tetragonal CsCaLaNi6P6 [P4/nmm]; r²SCAN; formation energy from the elements: -0.84 eV/atom
rhombohedral Pd2Cd [R-3m]; rev-vdW-DF2; total magnetic moment per atom: 0.00 μ_B/atom
orthorhombic K2B2S5 [Pnma]; HSE06; calculated VBM–CBM gap: 4.03 eV
monoclinic Ca7Pb6La2Ge6Si3O34 [Pm]; r²SCAN; volume per atom: 15.1 Å³/atom
monoclinic Cs2Au2CdP2 [C2/m]; r²SCANh (remark: without LO-TO splitting); highest Γ-point phonon frequency: 353 cm⁻¹
NaTlSe [F-43m]; at 0 K, r²SCAN+rVV10; largest clamped electro-optic coefficient: 17.83 pm/V; maximum n³r (clamped): 277.9 pm/V; constant-strain n³r normalised by the permittivity along the field for the most favourable direction: 20.64 pm/V
trigonal SrGe8O2 [P-3m1]; HSE06; volume per atom: 20.9 Å³/atom
MnP-type NiSi [Pnma]; r²SCAN; density: 6.06 g/cm^3; energy relative to competing phases: -29 meV per atom; cohesive energy: 5.12 eV/atom; DOS(EF): 0.25 per eV per atom [observed: density 5.86 g/cm³ (B31 (MnP type))]
tetragonal KTlRe2O8 [I-4]; r²SCAN, of the electrons alone, at long wavelengths; birefringence: 0.002; refractive index n: 1.762
tetragonal AuGaTe2 [I-42d]; r²SCAN; density: 7.20 g/cm^3; energy relative to competing phases: 29 meV per atom; cohesive energy: 2.96 eV/atom
monoclinic copper tantalum telluride (Cu3TaTe4) [Pc]; r²SCAN (remark: the magnetic order is undecided); total magnetic moment per atom: 0.00 μ_B/atom
monoclinic Cs2Zn3SnTe6 [C2/c], (11-2) slab; r²SCAN+rVV10; E_surf: 0.33 J m⁻²